Computed values

We ran r²SCAN+rVV10 on C12H9Br2IN2Zn (space group P-1) and found that its average Bader volume per N atom is 13.8 Å^3, its average Bader volume per H atom is 6.2 Å^3, its average Bader volume per Zn atom is 12.8 Å^3, its average Bader volume per C atom is 10.5 Å^3, its average Bader volume per I atom is 44.2 Å^3 and its average Bader volume per Br atom is 39.4 Å^3.
We ran r²SCAN+rVV10 on Ba2Sc2Ge2O (space group I4/mmm) and found that its NN Sc–O separation is 2.22 Å, its NN Sc–Ge separation is 2.91 Å and its NN Ba–O separation is 2.95 Å.
We ran r²SCAN+U shifted to the HSE06 gap on Mn2FeV3(PO4)6 (space group P1) and found that its principal index of refraction at λ = 589 nm with vibration direction 27° from c is 1.52, its refractive index n at 57° from [010] (λ = 589 nm) is 1.75 and its refractive index for 589 nm light polarised at an angle of 25° to the a-axis is 1.91.
We ran r²SCAN+rVV10 shifted to the HSE06 gap on CaLa2Se4 (space group P2/m) and found that its RI (long-wavelength limit) is 2.43, its electronic part of the relative permittivity (ε_el) is 5.88, its index of refraction at 589 nm is 2.65, its long-wavelength birefringence is 0.114, its birefringence (λ = 589 nm) is 0.147 and its direct absorption onset at α = 1 μm⁻¹ is 2.64 eV.
When Zn2SnF6 (space group P-31m) is calculated with r²SCAN shifted to the HSE06 gap, the RI (long-wavelength limit) is 1.67, the electronic part of the relative permittivity (ε_el) is 2.80, the index of refraction at 589 nm is 1.71, the long-wavelength birefringence is 0.004, the birefringence (λ = 589 nm) is 0.005 and the reciprocal dispersive power is 28.
When SnBi3 (space group Pmm2) is calculated with r²SCAN+rVV10, the ⟨q_Bader⟩(Sn) is 0.15 e and the ⟨q_Bader⟩(Bi) is -0.05 e.
When ScZrCoRu (space group P4mm) is calculated with r²SCAN, the ε″ (interband, 3 eV) is 18 and the ε″ (interband, 5 eV) is 14.
When CaSnSe2 (space group P4/mmm) is calculated with r²SCAN+rVV10, the principal EFG component V_zz at the Ca site is 0.12 ×10²¹ V/m², the EFG asymmetry (Ca) is 0.00, the magnitude of e²qQ/h at the Ca site is 0.119 MHz and the highest pure quadrupole resonance frequency of calcium is 0.025 MHz.
When LiGd2AsS2 (space group Immm) is calculated with r²SCAN shifted to the HSE06 gap, the n (E ∥ a, λ = 589 nm) is 4.06, the n_b(589 nm) is 2.94 and the n_c(589 nm) is 3.57.
When Pu7SeBr12 (space group R-3) is calculated with r²SCAN+U, the enthalpy of formation is -1.86 eV per atom.
When Fe2Rh3Pd (space group P4/mmm) is calculated with r²SCAN + spin-orbit coupling, the MCA constant is -0.17 MJ/m³, the E_MAE is -0.045 meV per magnetic atom and the spin magnetisation is 1.43 T.
When K2PuF6 (space group Immm) is calculated with r²SCAN+U, the calculated band-gap energy is 2.43 eV.
We ran r²SCAN on ZrAu6In (space group Pmm2) and found that its density of electronic states at ε_F is 0.40 per eV per atom.
We ran r²SCAN on Y6RuGa2 (space group P-62m) and found that its ρ × λ (worst axis) is 27.1 ×10⁻¹⁶ Ω m².
When Ca2HfRh4As3 (space group P-4m2) is calculated with r²SCAN, the average interband ε₂ between 800 and 2500 nm is 26.
We ran r²SCAN on Ca2Ni4RhSb3 (space group P-4m2) and found that its ⟨q_Bader⟩(Ca) is 1.41 e, its ⟨q_Bader⟩(Ni) is -0.32 e, its ⟨q_Bader⟩(Rh) is -0.58 e and its ⟨q_Bader⟩(Sb) is -0.32 e.
When YSc3Al4 (space group Pmma) is calculated with r²SCAN, the optical reflectivity R at 450 nm is 53 %, the optical reflectivity R at 550 nm is 54 %, the optical reflectivity R at 633 nm is 56 % and the optical reflectivity R at 650 nm is 55 %.
When Hf2Fe5AlB2 (space group P4/mbm) is calculated with r²SCAN, the net spin moment is 0.48 μ_B/atom.
We ran r²SCAN on ScPtAg (space group Cmcm) and found that its absorption cross section per unit volume of a small sphere in water from 400 to 700 nm is 20 μm²/μm³ and its absorption cross section per unit volume of a small sphere in water from 700 to 1350 nm is 6.2 μm²/μm³.
We ran r²SCAN on Ni2Pt3Cu (space group P4/mmm) and found that its ε″ (interband, 3 eV) is 12 and its ε″ (interband, 5 eV) is 4.9.
We ran r²SCAN on Li2NpCl6 (space group P42/mnm) and found that its abs(m_spin) on Np (SOC) is 2.73 μ_B.
When Sr7Sn(BO3)6 (space group R-3) is calculated with r²SCAN, the per-atom electron population of the occupied O(2p) states is 5.1 and the VBM-referenced center of mass of the occupied O 2p partial DOS is -2.30 eV.
When MgMnAu2 (space group Fm-3m) is calculated with r²SCAN, the d ln M/d ln V is 0.29 and the incompressibility K is 106 GPa.
We ran r²SCAN+rVV10 on Cs2Li2SiTe4 (space group P-1) and found that its per-atom electron population of the occupied Cs(5p) states is 6.0, its VBM-referenced center of mass of the occupied Cs 5p partial DOS is -8.38 eV, its per-atom electron population of the occupied Si(3p) states is 2.5, its per-atom electron population of the occupied Te(5s) states is 1.8, its VBM-referenced center of mass of the occupied Te 5s partial DOS is -10.17 eV and its per-atom electron population of the occupied Te(5p) states is 4.8.